Simulation summary

Crystal & Space group & System & Theory & Result \\
\hline
Sn3Si5Ge8 & R3m & - & r2SCAN meta-GGA & cell parameter a 4.071 Å; lattice constant c 80.14 Å \\
Cu2GeS3 & Imm2 & Se substituting for S (next to 3 Cu and 1 Ge), 1 in 15 & r2SCAN meta-GGA & cell parameter a 3.763 Å; b 11.15 Å; lattice constant c 5.294 Å; average nearest-neighbor distance at the 4-coordinate dopant site 2.383 Å; relative variation of the volume per atom 1.129 % \\